DFT results

crystal; space group; case; method; cell volume per atom [Å3/atom]
AgPtW; P4/nmm; +2.4% biaxial strain in the (001) plane; r2SCAN; 16